{"formula": "bilayer of MoSSe (Se-Mo-S from the bottom) on WSe2 midway between AbA BaB and AbA CbC stacking", "case": "stacking listed bottom to top, anions in uppercase, layers strained to a common in-plane lattice constant", "xc": "DFT-LDA", "remark": "not checked against measurements", "stacking energy relative to AbA BaB [meV per unit cell]": 33.88, "distance from the top atomic plane of the lower layer to the bottom atomic plane of the upper layer [angstrom]": 3.270, "electrostatic potential of the top vacuum region relative to the bottom one [mV]": -742.5}
{"formula": "bilayer of WSSe (Se-W-S from the bottom) on WSSe (S-W-Se from the bottom) in AbA AcA stacking", "case": "sites labeled bottom to top, uppercase for anions and lowercase for cations", "xc": "HSE06-D3(BJ) on r²SCAN+rVV10 geometries", "remark": "not checked against measurements; sensitive to the layer spacing, which this method didn't relax", "stacking energy relative to AbA BaB [meV per unit cell]": 133.89}
{"formula": "bilayer of WSSe (S-W-Se from the bottom) on MoSSe (Se-Mo-S from the bottom) with its upper layer shifted 5/6 of the cell's long diagonal from AbA AcA stacking", "case": "sites lettered from the bottom, anions in capitals, strained to a common lattice, AbA BaB is at 1/3", "xc": "r²SCAN+rVV10", "remark": "not checked against measurements", "stacking energy relative to AbA BaB [meV per unit cell]": 46.91, "distance from the top atomic plane of the lower layer to the bottom atomic plane of the upper layer [angstrom]": 3.447, "electrostatic potential of the top vacuum region relative to the bottom one [mV]": -1.2}
{"formula": "a bilayer of MoSSe (Se-Mo-S from the bottom) on MoSe2 midway between AbA BaB and AbA CbC stacking", "case": "sites lettered from the bottom, anions in capitals, strained to a common lattice", "xc": "DFT-LDA", "remark": "not checked against measurements", "stacking energy relative to AbA BaB [meV per unit cell]": 33.60, "distance from the top atomic plane of the lower layer to the bottom atomic plane of the upper layer [angstrom]": 3.256, "electrostatic potential of the top vacuum region relative to the bottom one [mV]": -709.0}
{"formula": "a bilayer of H-WSTe (Te-W-S from the bottom) on MoSe2 in AbA CbC stacking", "case": "sites lettered from the bottom, anions in capitals, strained to a common lattice", "xc": "optB86b-vdW", "remark": "not checked against measurements; sensitive to the choice of valence shells", "stacking energy relative to AbA BaB [meV per unit cell]": 39.47, "distance from the top atomic plane of the lower layer to the bottom atomic plane of the upper layer [angstrom]": 3.524}
{"formula": "an antiparallel bilayer of WSe2 with its upper layer shifted 5/6 of the cell's long diagonal from AbA AcA stacking", "case": "sites lettered from the bottom, anions in capitals, AbA BaB is at 1/3", "xc": "r²SCAN+rVV10", "remark": "not checked against measurements", "stacking energy relative to AbA BaB [meV per unit cell]": 50.92, "distance from the top atomic plane of the lower layer to the bottom atomic plane of the upper layer [angstrom]": 3.635}
{"formula": "bilayer of WSSe (S-W-Se from the bottom) on WSe2 with its upper layer shifted 7/12 of the cell's long diagonal from AbA AcA stacking", "case": "sites lettered from the bottom, anions in capitals, strained to a common lattice, AbA BaB is at 1/3", "xc": "r²SCAN+rVV10", "remark": "not checked against measurements", "stacking energy relative to AbA BaB [meV per unit cell]": 22.12, "distance from the top atomic plane of the lower layer to the bottom atomic plane of the upper layer [angstrom]": 3.309, "electrostatic potential of the top vacuum region relative to the bottom one [mV]": 640.7}